First-principles data

Crystal & Symmetry & Method & Mean distance from Ta to its 10 nearest neighbours [Å] \\
\hline
orthorhombic NbTaTi$_2$Si$_8$ & C222 & PBEsol & 2.683 \\